Calculated properties

Task: estimate the transition-state theory on ωB97M-V//PBE0-D3(BJ) result for the gas-phase reaction HfF4 + H2S → HfF3(SH) + HF (remark: not checked against measurements; the saddle lies below the separated products; the barrier from the reactants' complex may be much higher).
Answer: log10 of the rate per molecule in s⁻¹ under 100 Pa of the co-reactant (200 °C) -2.7, log10 of the rate per molecule in s⁻¹ under 100 Pa of the co-reactant (300 °C) -1.7 and log10 of the rate per molecule in s⁻¹ under 100 Pa of the co-reactant (400 °C) -0.9

Task: estimate the transition-state theory on PBE0-D3(BJ) result for the gas-phase reaction RuCp(allyl)(CO) + H2 → RuCpH(CO) + propene (remark: not checked against measurements; oxidative addition wasn't searched).
Answer: log10 of the rate per molecule in s⁻¹ under 100 Pa of the co-reactant (200 °C) -14.4, log10 of the rate per molecule in s⁻¹ under 100 Pa of the co-reactant (300 °C) -11.1 and log10 of the rate per molecule in s⁻¹ under 100 Pa of the co-reactant (400 °C) -8.8

Q: What does transition-state theory on PBE0-D3(BJ) give for the gas-phase reaction Co(acac)3 + NH3 → Co(NH2)(acac)2 + Hacac (acac: acetylacetonato) (remark: not checked against measurements; the products need a change of spin; a lower saddle may have been missed; the barrier from the reactants' complex may be much higher)?
A: The log10 of the rate per molecule in s⁻¹ under 100 Pa of the co-reactant (200 °C) is -9.6, the log10 of the rate per molecule in s⁻¹ under 100 Pa of the co-reactant (300 °C) is -7.4 and the log10 of the rate per molecule in s⁻¹ under 100 Pa of the co-reactant (400 °C) is -5.8.

Q: What does transition-state theory on r²SCAN-D4//PBE0-D3(BJ) give for the gas-phase reaction MnCp2 + NH3 → MnCp(NH2) + CpH (remark: not checked against measurements; the saddle lies below the separated products; a ground state's spin is unsure; the barrier from the reactants' complex may be much higher)?
A: The log10 of the rate per molecule in s⁻¹ under 100 Pa of the co-reactant (200 °C) is -4.0, the log10 of the rate per molecule in s⁻¹ under 100 Pa of the co-reactant (300 °C) is -3.0 and the log10 of the rate per molecule in s⁻¹ under 100 Pa of the co-reactant (400 °C) is -2.2.

Task: estimate the transition-state theory on ωB97M(2)//PBE0-D3(BJ) result for the gas-phase reaction Nb(NtBu)(NEt2)3 + HF → Nb(NtBu)F(NEt2)2 + HNEt2 (remark: not checked against measurements; the reactants first form a complex; the barrier from the reactants' complex may be much higher).
Answer: log10 of the rate per molecule in s⁻¹ under 100 Pa of the co-reactant (200 °C) 6.0, log10 of the rate per molecule in s⁻¹ under 100 Pa of the co-reactant (300 °C) 5.3 and log10 of the rate per molecule in s⁻¹ under 100 Pa of the co-reactant (400 °C) 4.9

Task: estimate the transition-state theory on CCSD(T)//PBE0-D3(BJ) result for the gas-phase reaction Sb(OiPr)3 + NH3 → Sb(NH2)(OiPr)2 + iPrOH (remark: not checked against measurements; the barrier from the reactants' complex may be much higher).
Answer: log10 of the rate per molecule in s⁻¹ under 100 Pa of the co-reactant (200 °C) -5.0, log10 of the rate per molecule in s⁻¹ under 100 Pa of the co-reactant (300 °C) -3.7 and log10 of the rate per molecule in s⁻¹ under 100 Pa of the co-reactant (400 °C) -2.8

Q: What does transition-state theory on ωB97M-V//PBE0-D3(BJ) give for the gas-phase reaction TiCp2Me2 + HF → TiCp2MeF + CH4 (remark: not checked against measurements; the barrier from the reactants' complex may be much higher)?
A: The log10 of the rate per molecule in s⁻¹ under 100 Pa of the co-reactant (200 °C) is -1.3, the log10 of the rate per molecule in s⁻¹ under 100 Pa of the co-reactant (300 °C) is -0.6 and the log10 of the rate per molecule in s⁻¹ under 100 Pa of the co-reactant (400 °C) is -0.1.

Q: What does transition-state theory on ωB97M(2)//PBE0-D3(BJ) give for the gas-phase reaction WH6 + H2O → WH5(OH) + H2 (remark: not checked against measurements; the reactants first form a complex; the barrier from the reactants' complex may be much higher)?
A: The log10 of the rate per molecule in s⁻¹ under 100 Pa of the co-reactant (200 °C) is 6.6, the log10 of the rate per molecule in s⁻¹ under 100 Pa of the co-reactant (300 °C) is 6.1 and the log10 of the rate per molecule in s⁻¹ under 100 Pa of the co-reactant (400 °C) is 5.7.

Q: What does transition-state theory on ωB97M(2)//PBE0-D3(BJ) give for the gas-phase reaction Ga(tBu)3 + HF → Ga(tBu)2F + isobutane (remark: not checked against measurements; the barrier from the reactants' complex may be much higher)?
A: The log10 of the rate per molecule in s⁻¹ under 100 Pa of the co-reactant (200 °C) is 1.2, the log10 of the rate per molecule in s⁻¹ under 100 Pa of the co-reactant (300 °C) is 1.5 and the log10 of the rate per molecule in s⁻¹ under 100 Pa of the co-reactant (400 °C) is 1.7.

Task: estimate the transition-state theory on r²SCAN-D4//PBE0-D3(BJ) result for the gas-phase reaction SnMe(NMe2)3 + NH3 → Sn(NH2)(NMe2)3 + CH4 (remark: not checked against measurements; the barrier from the reactants' complex may be much higher).
Answer: log10 of the rate per molecule in s⁻¹ under 100 Pa of the co-reactant (200 °C) -13.7, log10 of the rate per molecule in s⁻¹ under 100 Pa of the co-reactant (300 °C) -10.9 and log10 of the rate per molecule in s⁻¹ under 100 Pa of the co-reactant (400 °C) -8.8

Q: What does transition-state theory on ωB97M(2)//PBE0-D3(BJ) give for the gas-phase reaction Co(dmap)2 + H2O → Co(OH)(dmap) + Hdmap (dmap: 1-dimethylamino-2-propoxo) (remark: not checked against measurements; the saddle lies below the separated products; the products need a change of spin; the barrier from the reactants' complex may be much higher)?
A: The log10 of the rate per molecule in s⁻¹ under 100 Pa of the co-reactant (200 °C) is -4.1, the log10 of the rate per molecule in s⁻¹ under 100 Pa of the co-reactant (300 °C) is -1.4 and the log10 of the rate per molecule in s⁻¹ under 100 Pa of the co-reactant (400 °C) is -0.5.

Q: What does transition-state theory on ωB97M-V//PBE0-D3(BJ) give for the gas-phase reaction SiH2Br2 + HF → SiHFBr2 + H2 (remark: not checked against measurements; the barrier from the reactants' complex may be much higher)?
A: The log10 of the rate per molecule in s⁻¹ under 100 Pa of the co-reactant (200 °C) is -10.7, the log10 of the rate per molecule in s⁻¹ under 100 Pa of the co-reactant (300 °C) is -8.3 and the log10 of the rate per molecule in s⁻¹ under 100 Pa of the co-reactant (400 °C) is -6.5.